Computed values

ordered In$_{0.75}$Al$_{0.25}$As$_{0.75}$Sb$_{0.25}$ (space group Pmm2), neutral vacant In site (next to 3 As and 1 Sb), 32-site supercell, all Δμ = 0 relative to the elemental phases by optB88-vdW (remark: doubtful: it includes the strain energy of another functional's geometry) => formation energy 2.41 eV
Ni$_3$ZnAl$_2$ (space group P4/mmm), Pb incorporated on the Al sublattice, 1-in-8 replacement by r²SCAN => lattice constant a 2.881 Å, lattice constant c 8.773 Å, mean distance from the doped site to its 8 nearest neighbours 2.619 Å, change in volume per atom 3.915 %
Co$_3$Ni$_5$ (space group Pmm2), neutral vacant Co site (site 3 of 3), 32-atom host supercell by optPBE-vdW => density of states within about 0.4 eV of the Fermi level 1.295 states/eV per atom, spin polarisation near the Fermi level -65.53 %, net spin moment of the cell 30.35 μB, largest spin moment on one atom 1.725 μB
Pd4CuIn (space group C2/m), (010) surface, 7.6 Å film by r²SCAN => surface energy 1.59 J/m²
alpha-Rb2Te (space group Pnma), (010) surface, 8.2 Å film by vdW-DF3-opt2 => ionization energy 3.50 eV; vs measured: Rb2Te (phase not stated): ionisation energy 3.7 eV (photoemission threshold)
MgNi$_2$H$_3$(110) (space group Cmce), t$_{film}$ = 9.9 Å by GGA-PBEsol => surface energy 1.17 J/m²
ZrIr$_4$Sn$_6$, thin film exposing the (001) face, ~10 Å thick, indexed on the ordered crystal's axes by GGA-PBEsol => lattice constant a 6.897 Å, mean distance to the nearest neighbour 2.638 Å, height between the outermost atoms 9.269 Å
TiCo$_4$Ge$_6$ (space group I$\bar{4}$2m) by MACE-MPA-0 (machine-learned potential) => bulk modulus 153 GPa
fluorite-type RaF$_2$ by r²SCAN => longitudinal speed of sound in a polycrystal 3.556 km/s, transverse speed of sound in a polycrystal 1.816 km/s, elastic Debye temperature 217.0 K
MgRuAs (space group P4/nmm), Fe incorporated on the Ru sublattice, 1-in-8 replacement by r²SCAN => lattice constant a 4.121 Å, lattice constant c 5.922 Å, mean distance from the doped site to its 12 nearest neighbours 2.687 Å, change in volume per atom -1.265 %
Hf$_5$Se$_4$ (space group I4/m), I incorporated on the Se sublattice, 1-in-12 replacement by GGA-PBEsol => substitution energy 1.48 eV
ZrGeO4 (space group I41/amd) by SCAN+rVV10 => formation energy -2.89 eV per atom
Y2ZnGa3 (space group P3m1), (11-20) surface, 8.7 Å film by BEEF-vdW (remark: doubtful: it includes the strain energy of another functional's geometry) => surface energy 1.14 J/m²
Sc$_4$Ga$_2$CN (space group P$\bar{3}$m1) by SG4 => density of states within about 0.4 eV of the Fermi level 0.556 states/eV per atom
TlCuMnSe$_2$ (space group I$\bar{4}$m2) by r²SCAN (remark: not the ground state) => largest spin moment on one atom 4.330 μB
MnSc$_2$FeO$_6$ (space group R$\bar{3}$) by r²SCAN (remark: not the ground state) => density of states within about 0.4 eV of the Fermi level 0.385 states/eV per atom, spin polarisation near the Fermi level -60.84 %, largest spin moment on one atom 3.693 μB